Calculated properties

| formula | space group | system | theory | remark | result |
|---|---|---|---|---|---|
| ScBi2SbS6 | R3m | - | PET-OMAD-S+D3(BJ) (machine-learned potential) | - | C44 27.19 GPa |
| niobium tungsten hafnium oxide (NbWHf2O8) | No. 6 | - | DFT (r2SCAN) | doubtful: it includes the strain energy of another functional's geometry | formation energy from the elements -3.0 eV/atom |
| palladium nickel germanide (PdNiGe2) | No. 11 | -1.5% (010) biaxial strain | DFT-PBEsol | - | distance from germanium to the furthest atom in its first coordination sphere 2.787 Å; perpendicular strain ε_⊥ along the (010) normal 2.163 % |
| ordered In0.75Ga0.25As0.5Sb0.5 | No. 160 | - | vdW-DF-cx | - | G_VRH 20.53 GPa; VRH-averaged elastic modulus E 53.95 GPa; C11 76.54 GPa; C12 40.08 GPa; C13 27.28 GPa; C33 92.72 GPa |